Calculated properties

rhombohedral Li2AgGe (space group R-3m, no. 166), (0001) surface plane, Li termination above Ag by DFT-r2SCAN => work function 2.67 eV